Calculated properties

Formula, Space group, Theory, Result
La₄Rh₂Ir, Fdd2, r²SCAN, field gradient Vzz (Ir) -21.5 ×10²¹ V/m²; field gradient's asymmetry (Ir) 0.30; quadrupole coupling size (Ir) 423 MHz; highest NQR line (Ir) 215 MHz
Pt₂CuAu, C2/m, r²SCAN, field gradient Vzz (Au) -8.14 ×10²¹ V/m²; field gradient's asymmetry (Au) 0.93; quadrupole coupling size (Au) 108 MHz; highest NQR line (Au) 61.1 MHz
CsK2IrO4, I4/mmm, r²SCAN, field gradient Vzz (Ir) 26.2 ×10²¹ V/m²; field gradient's asymmetry (Ir) 0.00; quadrupole coupling size (Ir) 517 MHz; highest NQR line (Ir) 258 MHz
PtZn₆Ga₁₂, R3̄, r²SCAN, field gradient Vzz (Pt) 20.1 ×10²¹ V/m²; field gradient's asymmetry (Pt) 0.00
Y₂PtAu₃Al₄, P4̄m2, r²SCAN, field gradient Vzz (Pt) -8.72 ×10²¹ V/m²; field gradient's asymmetry (Pt) 0.00
Ca₂Au₂Sb, Immm, r2SCAN+rVV10, field gradient Vzz (Au) 35.1 ×10²¹ V/m²; field gradient's asymmetry (Au) 0.61
Ba3Pt2Zn4, C2/m, r²SCAN, field gradient Vzz (Pt) 22.6 ×10²¹ V/m²; field gradient's asymmetry (Pt) 0.36
MnAuSn₂, P3̄m1, r²SCAN, field gradient Vzz (Au) -9.81 ×10²¹ V/m²; field gradient's asymmetry (Au) 0.00
MgTaPt₆, P4/mmm, r²SCAN, field gradient Vzz (Ta) -2.25 ×10²¹ V/m²
TaNiIr, Cmcm, r²SCAN, field gradient Vzz (Ir) -10.8 ×10²¹ V/m²; field gradient's asymmetry (Ir) 0.91; quadrupole coupling size (Ir) 213 MHz; highest NQR line (Ir) 120 MHz
PuNF, P4/nmm, r²SCAN, field gradient Vzz (N) -0.051 ×10²¹ V/m²; field gradient's asymmetry (N) 0.00; quadrupole coupling size (N) 0.025 MHz; highest NQR line (N) 0.019 MHz; field gradient Vzz (F) 2.15 ×10²¹ V/m²; field gradient's asymmetry (F) 0.00
Sc₃Ag₃Au₂, P6̄2m, r²SCAN, field gradient Vzz (Au) 20.4 ×10²¹ V/m²; field gradient's asymmetry (Au) 0.00; quadrupole coupling size (Au) 269 MHz; highest NQR line (Au) 135 MHz
TaNi₂Ir, P4/mmm, r²SCAN, field gradient Vzz (Ir) -11.3 ×10²¹ V/m²; field gradient's asymmetry (Ir) 0.00; quadrupole coupling size (Ir) 223 MHz; highest NQR line (Ir) 112 MHz
ZrTiIr, Pnma, r²SCAN, field gradient Vzz (Ir) 21.2 ×10²¹ V/m²; field gradient's asymmetry (Ir) 0.09; quadrupole coupling size (Ir) 419 MHz; highest NQR line (Ir) 210 MHz
MnIrGa, Pnma, r²SCAN, field gradient Vzz (Ir) 11.9 ×10²¹ V/m²; field gradient's asymmetry (Ir) 0.48
Ba₃Gd₂IrO₉, P3̄m1, r²SCAN, field gradient Vzz (Ir) 1.52 ×10²¹ V/m²; field gradient's asymmetry (Ir) 0.00
WPt9In2, P4/mmm, r²SCAN, field gradient Vzz (W) 1.99 ×10²¹ V/m²; field gradient's asymmetry (W) 0.00
Y₂AuGe₃, Fmmm, r²SCAN, field gradient Vzz (Au) 1.74 ×10²¹ V/m²; field gradient's asymmetry (Au) 0.15; quadrupole coupling size (Au) 23.1 MHz; highest NQR line (Au) 11.6 MHz
Au(H5O2)(NO3)4·H2O, C2/c, r2SCAN+rVV10, field gradient Vzz (Au) 2.11 ×10²¹ V/m²; field gradient's asymmetry (Au) 0.89; quadrupole coupling size (Au) 28.0 MHz; highest NQR line (Au) 15.7 MHz
NbRh₆Pt₂, C2/m, r²SCAN, field gradient Vzz (Pt) -3.33 ×10²¹ V/m²; field gradient's asymmetry (Pt) 0.12
Ca₂IrPtAl₄, Amm2, r²SCAN, field gradient Vzz (Ir) 18.6 ×10²¹ V/m²; field gradient's asymmetry (Ir) 0.17; quadrupole coupling size (Ir) 368 MHz; highest NQR line (Ir) 185 MHz; field gradient Vzz (Pt) 17.7 ×10²¹ V/m²; field gradient's asymmetry (Pt) 0.51
Y₃Ir₂Ga₇, Cmmm, r²SCAN, field gradient Vzz (Ir) -12.2 ×10²¹ V/m²; field gradient's asymmetry (Ir) 0.44; quadrupole coupling size (Ir) 240 MHz; highest NQR line (Ir) 124 MHz
ThMgIr₄, F4̄3m, r²SCAN, field gradient Vzz (Ir) -22.5 ×10²¹ V/m²; field gradient's asymmetry (Ir) 0.00; quadrupole coupling size (Ir) 444 MHz; highest NQR line (Ir) 222 MHz
K₆AuCl₅, C2/m, r2SCAN+rVV10, field gradient Vzz (Au) -0.26 ×10²¹ V/m²; field gradient's asymmetry (Au) 0.25; quadrupole coupling size (Au) 3.45 MHz; highest NQR line (Au) 1.74 MHz
Sc₂PtAu, P4/mmm, r²SCAN, field gradient Vzz (Au) 0.36 ×10²¹ V/m²; field gradient's asymmetry (Au) 0.00
Ba₂RhIrIn₄, Amm2, r²SCAN, field gradient Vzz (Ir) 22.0 ×10²¹ V/m²; field gradient's asymmetry (Ir) 0.15; quadrupole coupling size (Ir) 434 MHz; highest NQR line (Ir) 218 MHz
K₃Hg₄F₁₂, Im3̄, r²SCAN, field gradient Vzz (Hg) 8.49 ×10²¹ V/m²; field gradient's asymmetry (Hg) 0.00
BaIrSn, C2/m, r²SCAN, field gradient Vzz (Ir) 26.4 ×10²¹ V/m²; field gradient's asymmetry (Ir) 0.30
Ba2Pt6GaSi, R-3m, r²SCAN, field gradient Vzz (Pt) 25.2 ×10²¹ V/m²; field gradient's asymmetry (Pt) 0.94
Ir4Zn2SnGe, P4/mmm, r²SCAN, field gradient Vzz (Ir) 11.8 ×10²¹ V/m²; field gradient's asymmetry (Ir) 0.32; quadrupole coupling size (Ir) 233 MHz; highest NQR line (Ir) 119 MHz
Ni₂Pd₂Zn₃, R3̄m, r²SCAN, field gradient Vzz (Ni) 0.07 ×10²¹ V/m²; field gradient's asymmetry (Ni) 0.00; quadrupole coupling size (Ni) 0.291 MHz; highest NQR line (Ni) 0.146 MHz
Y2AuZn16, R3m, r²SCAN, field gradient Vzz (Au) -6.43 ×10²¹ V/m²; field gradient's asymmetry (Au) 0.00; quadrupole coupling size (Au) 85.1 MHz; highest NQR line (Au) 42.5 MHz